Task: estimate the r2SCAN result for K₂Au₂ZrTe₄ [No. 5] (remark: doubtful).
Answer: hole conductivity effective mass (directional harmonic mean) 0.970 m_e

Task: estimate the PBEsol result for Ca₃Ga₄Si₂ [No. 12].
Answer: ΔE_f -0.49 eV/atom

Task: estimate the rVV10 result for Pb₂In₂S₃Po₂ [No. 164] (+1.6% (0001) biaxial strain).
Answer: theoretical E_gap 0.00 eV

Task: estimate the HSE06 result for Cr₃Nb₇ [No. 12].
Answer: theoretical E_gap 0.00 eV

Q: What does HSE06 give for Ag7Cu [I4/mmm]?
A: The modulus of rigidity (Hill average) is 33.06 GPa, the Young's modulus (Voigt–Reuss–Hill average) is 88.46 GPa, the elastic stiffness constant C11 is 113.9 GPa, the elastic stiffness constant C12 is 82.38 GPa, the elastic stiffness constant C13 is 77.00 GPa and the elastic stiffness constant C33 is 117.4 GPa.

Task: estimate the PET-OMat-S (machine-learned potential) result for Ni₃Au₂AgBi₂ [No. 38].
Answer: lowest zone-center optical phonon frequency (negative if imaginary) 27.35 cm⁻¹

Task: estimate the PET-OMat-S (machine-learned potential) result for Ti₃NbMn₄ [No. 47] (+6.75% shear, axes [010] and [100]).
Answer: E_strain 9.873 meV per atom and shear stress component 3.524 GPa

Task: estimate the HSE06 result for LaNiO₆Br [No. 149] (remark: not the ground state; doubtful: two programs disagree under PBEsol).
Answer: Poisson's ratio (Voigt–Reuss–Hill average) 0.322, longitudinal sound velocity v_l (polycrystalline) 6.289 km/s, speed of sound (shear waves, polycrystal) 3.224 km/s and Debye temperature derived from elastic moduli 462.4 K

Task: estimate the HSE06 result for Ga5Al3As8 [R3m] (R3m order with 12% unlike pairs).
Answer: volume 22.8 Å³ per atom

Task: estimate the r2SCAN result for MgTaIr₂ [No. 225].
Answer: density of states within about 0.2 eV of the Fermi energy 0.888 states/eV per atom and Fermi-surface average of v_F 3.290 10⁵ m/s

Task: estimate the PBEsol+DMFT result for Ti₅W₄Al [No. 123].
Answer: theoretical E_gap 0.00 eV

Task: estimate the LDA result for Rb2SeI6 [Fm-3m].
Answer: theoretical E_gap 0.75 eV